* Y2Ge [P-62m], (10-10) surface: r2SCAN adsorption energy of intact CH4 (r²SCAN) -0.24 eV
* Ta2Be17 [R-3m], (0001) surface: r2SCAN surface energy γ 2.56 J/m^2
* TlGeI3 [Pnma]: G0W0 with spin-orbit coupling calculated band gap 2.67 eV
* BaTa2O6 [P-31m]: evGW0 calculated band gap 6.99 eV [expt.: BaTa2O6 (orthorhombic): band gap = 4.1 eV]
* U2Ir [C2/m], (201) surface: r2SCAN work function 3.12 eV
* magnesium cyanamide [R-3m]: HSE06 calculated minimum direct energy gap 5.94 eV
* Ag2Ga2Se3S [C2], interstitial H: the study of a defect (r2SCAN, against HSE06's band edges) ΔH_f of the defect at E_F = E_VBM + E_g/2 in its most favorable growth limit 1.35 eV
* Sr8Zr7WO24 [P-1], (1-10) surface: r2SCAN surface energy γ 1.33 J/m^2